Calculated properties

Task: estimate the r²SCAN result for InNbO$_{4}$ [P2/c].
Answer: density 6.22 g/cm³, energy above competing phases -54 meV/atom and cohesive energy 5.88 eV/atom

Task: estimate the r²SCAN result for a K$_{3}$I$_{2}$Br(10-12) slab [P-3m1].
Answer: ionization energy 5.88 eV

Q: What does r²SCAN give for PrPdGa [Pnma]?
A: The density is 8.27 g/cm³, the energy above competing phases is -31 meV/atom and the states at Fermi level is 0.57 per eV per atom.

Task: estimate the r²SCAN result for a La$_{3}$As$_{2}$Te(131) slab [C2/m].
Answer: work function 2.93 eV

Q: What does HSE06+D3 give for CdBe$_{4}$Te$_{5}$ [I-4m2]?
A: The volume is 23.4 Å³ per atom.

Task: estimate the r²SCAN+rVV10 result for melilite-type Sr$_{2}$ZnGe$_{2}$OS$_{6}$.
Answer: density 3.62 g/cm³, energy above competing phases -41 meV/atom and cohesive energy 4.36 eV/atom
Measurements on it find a density of 3.56 g/cm³ (tetragonal, X-ray density).

Task: estimate the r²SCAN result for TcCo$_{2}$In$_{4}$ [P4/mmm].
Answer: magnetic moment 0.00 μB per atom

Task: estimate the r²SCAN result for CaGa$_{4}$O$_{7}$ [C2/c].
Answer: theoretical least direct gap 3.33 eV

Q: What does strained cells' stresses (r²SCAN) give for BaSr$_{2}$AlO$_{4}$F [I4/mcm]?
A: The longitudinal modulus, as AMSET was given it is 181 GPa.

Task: estimate the HSE result for K4U5O15(TeO3)2 [P-1].
Answer: theoretical band gap 3.78 eV

Task: estimate the r²SCAN result for KCu$_{2}$TaS$_{4}$ [Ama2].
Answer: density 4.17 g/cm³, energy above competing phases -6 meV/atom and cohesive energy 4.56 eV/atom

Q: What does BSE on r²SCAN give for BeCdSi$_{2}$P$_{4}$ [I-4]?
A: The linear dichroism of the P K edge is 0.06 Mb and the depth of the P K edge's first peak under the conduction band by the Bethe-Salpeter equation is -0.5 eV.

Task: estimate the isotropic Eliashberg theory in r²SCAN result for ScTi$_{2}$N$_{3}$ [P-3m1].
Answer: superconducting temperature by isotropic Eliashberg theory in r2SCAN 4.9 K

Q: What does r²SCAN give for a Fe$_{8}$Zn(001) slab [I4/mmm]?
A: The work function is 3.77 eV.

Task: estimate the r²SCAN result for the (101) surface of Ta4NbB6 [Cmmm].
Answer: work function 4.32 eV

Q: What does r²SCAN give for a ZrTi$_{2}$Sb(212) slab [P4$_{2}$/mmc]?
A: The work function is 3.56 eV.